Calculated properties

LiBa4Sb3O12 (Im-3m, no. 229) | r2SCAN with spin–orbit coupling | spin-orbit split-off energy: 0.021 eV | SOC-induced valence-band spin splitting: 0.00 meV | valence-band spin-splitting constant: 0.00 eV Å | conduction-band spin splitting: 0.00 meV | spin-splitting parameter α of the conduction band: 0.00 eV Å
Y3SeBr7 (P3m1, no. 156) | r2SCAN with spin–orbit coupling | spin-orbit split-off energy: 0.39 eV | SOC-induced valence-band spin splitting: 26 meV | valence-band spin-splitting constant: 0.20 eV Å | conduction-band spin splitting: 0.00 meV